CsNbSe2 in P63/mmc | r²SCAN+rVV10 | volume: 25.1 Å³ per atom
La2NdCuAl2O9 in No. 15 | r2SCAN (remark: 4f levels left out) | calculated band gap: 0.85 eV
Ni3Al9O16 in No. 1 | r2SCAN | volume: 9.3 Å³ per atom
MgHg2Te3 in P3m1 | r²SCAN+rVV10 | shear modulus: 13 GPa | Young's modulus: 36 GPa
Sr3Zn2Sc2As2O5 in I4/mmm | r2SCAN | density: 5.13 g/cm³ | energy above competing phases: 0 meV/atom | cohesive energy: 5.14 eV/atom
PtTe5 in No. 10 | r²SCAN+rVV10 | volume: 29.1 Å³ per atom
BiRhHf14Ti8O48 in No. 35 | r²SCANh | energy of formation: -3.38 eV per atom
Ru2TaIn in No. 225 | r²SCANh | net moment: 0.00 μB per atom
Bi2O2Se in No. 139 | r²SCAN+rVV10 | bulk modulus: 91 GPa
(021)-oriented HoSnGe surface in No. 63 | r2SCAN | work function: 4.46 eV
Na3LiPt4As4S8 in P1 | rev-vdW-DF2 | volume: 21.6 Å³ per atom
CsBa6ScRu4O18 in No. 156 | r²SCAN+rVV10 | density: 6.15 g/cm³ | cohesive energy: 5.58 eV/atom
Mg3Co2O6 in No. 12 | r²SCAN+U | net moment: 0.00 μB per atom
NaCu3Zn2Sn2Se8 in No. 81 | r²SCAN+rVV10 | density: 5.25 g/cm³ | energy above competing phases: 43 meV/atom | cohesive energy: 3.36 eV/atom
NiTi2O5 in No. 63 | HSE06 | net moment: 0.00 μB per atom
MnTa3S6 in No. 193 | r²SCAN+rVV10 | volume: 18.0 Å³ per atom
Ba6VMo5O24 in No. 2, element: O | r²SCAN+U | energy of a vacancy of O in a face: 0.01 eV
NdCoSi in P213 | r²SCAN+rVV10 | energy of formation: -0.57 eV per atom
Cu4Mg4NiO9 in No. 12 | HSE06 | volume: 9.6 Å³ per atom
Ti3Co2Au3 in No. 123 | r2SCAN | density: 11.59 g/cm³ | energy above competing phases: 109 meV/atom | cohesive energy: 4.54 eV/atom | states at Fermi level: 0.53 per eV per atom
Ca17AuMo5ReO36 in No. 1 | HSE06 | calculated band gap: 2.24 eV
InSb4Te7 in No. 164 | r²SCAN+rVV10 | surface energy of the lowest termination of the easiest face: 0.15 J/m² | work function of the lowest termination of the easiest face: 4.66 eV
CuAlMo2O8 in No. 2 | r2SCAN | density: 2.86 g/cm³ | energy above competing phases: 44 meV/atom | cohesive energy: 5.57 eV/atom
SrTh4(AsO4)6 in No. 1 | r2SCAN | calculated band gap: 5.00 eV